Ca<sub>2</sub>MgSbBi in No. 36 | WC | volume per atom: 29.5 Å³ per atom
In<sub>4</sub>AlN<sub>2</sub>Sb<sub>3</sub> in No. 160, on the lattice of In4AlN2As3 | GGA-PBEsol (remark: doubtful) | density of states within about 0.2 eV of the Fermi energy: 0.259 states/eV per atom
Zr<sub>4</sub>PtGa in No. 97 | GGA-PBEsol | elastic tensor component C<sub>33</sub>: 160.6 GPa | elastic tensor component C<sub>44</sub>: 43.44 GPa | direction-averaged Drude plasma frequency: 2.755 eV | intraband plasma frequency ω<sub>p</sub> (E ∥ ab): 2.070 eV | ω<sub>p</sub> ∥ c: 3.768 eV | orientationally averaged ρλ figure of merit: 18.19 10⁻¹⁶ Ω m²
ordered AlAs<sub>0.5</sub>Sb<sub>0.5</sub> in No. 31, at 6 GPa | AK13 | theoretical smallest direct gap: 1.727 eV
WVS3Se in P3m1, +1% biaxial strain in the (0001) plane | HSE06+D3(BJ) | theoretical energy gap: 0.00 eV
Pb<sub>2</sub>CuO<sub>2</sub>F<sub>2</sub> in No. 139 | r²SCAN | density of states within about 0.2 eV of the Fermi energy: 0.122 states/eV per atom
Hg<sub>3</sub>MgSSe<sub>3</sub> in No. 6 | HISS | volume per atom: 27.2 Å³ per atom
Ca<sub>2</sub>AgAu in No. 38 | PET-OMAD-S (machine-learned potential) | volume per atom: 25.0 Å³ per atom